PET-OMat-S (machine-learned potential) run on TiPdNiAl (space group P-6m2, no. 187), +2% (10-10) biaxial strain finished: strain energy E_s = 8.508 meV atom⁻¹, average of the two in-plane principal stresses (tension taken as positive) = 4.550 GPa
PET-OMat-S (machine-learned potential) run on Pt5GaAs (space group P4/mmm, no. 123), +4.5% [100]/[001] shear strain finished: strain energy E_s = 6.480 meV atom⁻¹, tangential stress = 2.882 GPa
MACE-MPA-0 (machine-learned potential) run on Na3Mn2BiO6 (space group C2), +1.5% biaxial strain in the (001) plane finished: strain energy E_s = 4.108 meV atom⁻¹, average of the two in-plane principal stresses (tension taken as positive) = 3.296 GPa
DFT-PBEsol run on Zr2Ti4GeAs2 (space group Amm2, no. 38), (001) plane strained biaxially by +3%, remaining dimensions unchanged finished: strain energy E_s = 24.88 meV atom⁻¹, average of the two in-plane principal stresses (tension taken as positive) = 8.013 GPa
DFT (LDA) run on rhombohedral graphite (C), uniaxially strained by +2.4% along [1-100], zero transverse strain finished: strain energy E_s = 16.24 meV atom⁻¹, uniaxial stress (+ tensile, − compressive) = 24.80 GPa
DFT (r2SCAN) run on CsRbV2N4 (space group F-43m, no. 216), -1.2% (001) biaxial strain finished: strain energy E_s = 2.277 meV atom⁻¹, average of the two in-plane principal stresses (tension taken as positive) = -1.615 GPa
PET-MAD-S 1.6 (machine-learned potential) run on fcc Rh, ε_[111] = +1.2%, uniaxial finished: strain energy E_s = 2.451 meV atom⁻¹, uniaxial stress (+ tensile, − compressive) = 4.727 GPa
DFT-PBEsol run on In2Al4As5Bi (space group P3m1), -1.5% biaxial strain in the (0001) plane finished: strain energy E_s = 4.870 meV atom⁻¹, average of the two in-plane principal stresses (tension taken as positive) = -2.035 GPa